Compound & Space group & System & Method & Remark & Surface energy [J m⁻²] \\
\hline
K2Zn5As4 & Cmcm & (001) surface & r2SCAN+rVV10 & - & 0.63 \\
MgCd7O8 (21-30) surface & P3m1 & - & r2SCAN & - & 0.99 \\
Ba2MgAs2 (130) surface & Ibam & - & r2SCAN+rVV10 & - & 0.71 \\
Sr2GaSbO6 & I4/m & (110) surface & r2SCAN+rVV10 & - & 1.56 \\
PaN (100) surface & Fm-3m & - & r2SCAN+rVV10 & - & 2.20 \\
SrZn2Sb2 (105) surface & I4/mmm & - & r2SCAN & perhaps lowered by a distortion & 0.32 \\
Rb2LiTbCl6 (331) surface & Fm-3m & - & r2SCAN & perhaps lowered by a distortion & 0.24 \\
low-temperature tetragonal (LTT) Nd2NiO4 (113) surface & - & - & r2SCAN & - & 1.24 \\
As16S17 & P1 & (01-1) surface & r2SCAN+rVV10 & - & 0.18 \\
Sr3Ta4O12 (310) surface & Im-3 & - & r2SCAN & - & 1.32 \\
chalcopyrite CuAlSe2 (101) surface & - & - & r2SCAN & - & 0.48 \\
AgAuF4 & I4/mcm & (112) surface & r2SCAN & - & 0.31 \\